| Crystal | Space group | Case | lab value | Method | Remark | E_vac − E_CBM [eV] |
|---|---|---|---|---|---|---|
| Pb2SSe | P4/mmm | (110) surface, 9.0 Å film | - | PBEsol | - | 3.8 |
| monoclinic Li3Zn2SbO6 | C2/m | (010) surface, 13.7 Å thick layer | - | PBE | - | 3.3 |
| wurtzite HgS | P63mc | (11-20) surface, 6.2 Å film | - | PBE | doubtful: the cells may differ in a second way, such as a distortion that only some of them made, so their differences needn't come from the stated change | 3.5 |
| trigonal BaHfS3 | P3m1 | (11-20) surface, 8.9 Å thick layer | - | r²SCAN+rVV10 | - | 2.4 |
| rhombohedral MgNiO2 | R-3m | (10-10) surface, 3.5 Å thick layer | - | PBEsol+U | - | 3.2 |
| CdHgSSe | R3m | (11-20) surface, 8.5 Å film | - | PBE | - | 4.6 |
| trigonal Mg2Zn2S3Se | P3m1 | (11-20) surface, 7.9 Å thick layer | - | r²SCANh | - | 2.8 |
| 3C-SiC | F-43m | (110) surface, 9.3 Å film, hydrogen-capped | - | r2SCAN | - | 2.9 |
| Al2NP | R3m | (11-20) surface, 8.6 Å film | - | rSCAN | - | 4.2 |
| trigonal In3PAsSb | P3m1 | (11-20) surface, 8.7 Å thick layer | - | PBEsol | - | 4.0 |
| rhombohedral Ga2TeSe | R3m | two-dimensional (2D) nanosheet, 3L | - | HSE06@PBE | doubtful | 3.6 |
| rhombohedral GeTiO3 | R-3 | two-dimensional (2D) nanosheet, 2L | - | rev-vdW-DF2 | - | 4.1 |
| trigonal Cd2AsCl | P3m1 | (11-20) surface, 9.0 Å thick layer | - | PBE+D3(BJ) | - | 4.3 |
| monoclinic AuTeI | P2_1/c | (001) surface, 10.7 Å thick layer | - | r2SCAN | - | 4.9 |
| rutile TiO2 | - | (110) surface, 9.7 Å thick layer | TiO2 (rutile, P42/mnm): electron affinity 3.9 eV (approximate) | LDA | - | 6.3 |
| orthorhombic Ga2AlAsSb2 | Imm2 | (010) surface, 6.4 Å thick layer | - | HSE06 | - | 4.5 |